Calculated properties

AlPt5Te2 in I4/mmm; r²SCAN+D4; bulk modulus 64 GPa
Al2C6MgSi4 in P-3m1; DFT-r2SCAN; bulk modulus 187 GPa
Ba8Rh2Pt in C2/m; r²SCAN+rVV10; bulk modulus 13 GPa
InKNaO4Sc in R3m; DFT-r2SCAN; bulk modulus 107 GPa
Ca2GeSnTe4 in Cm; r²SCAN+rVV10; bulk modulus 37 GPa
BeGeHf in P63/mmc; r²SCAN+rVV10; bulk modulus 148 GPa
Cu2MoO4 in C2/c; r²SCAN+U; bulk modulus 64 GPa
Sc3Tc16ZnZr4 in P3m1; DFT-r2SCAN; bulk modulus 215 GPa
Al4FeMnN6 in R3m; DFT-r2SCAN; bulk modulus 193 GPa
Sc7Ni2Ga in Cmc21; DFT-r2SCAN; bulk modulus 71 GPa
NiRhY2 in Fm-3m; DFT-PBEsol; bulk modulus 107 GPa
Bi2LiY in P4/nmm; DFT-r2SCAN; bulk modulus 46 GPa